DFT results

Formula; Case; Theory; Remark; Result
H-decorated As_Si near the interface of a HfO2/SiO2 stack on Si0.75Ge0.25(001) strained to the Si lattice; Si0.75Ge0.25 side, 3.1 Å from interface 1, i.e. the upper (001) face of Si0.75Ge0.25 meeting SiO2; HSE; "one site in one model; this method missed its lab check"; isotropic hyperfine coupling constant A_iso of the 75As nucleus with the most spin density, charge state +1 331.0 MHz
Ga vacancy near the GaAs(110)/HfO2 interface; 1.1 Å into the GaAs from interface 2, the lower (110) face of GaAs against HfO2, site bonded to 3 As + 1 O; HSE; "one site in one model; this method missed its lab check"; isotropic hyperfine coupling constant A_iso of the 75As nucleus with the most spin density, charge state -2 91.8 MHz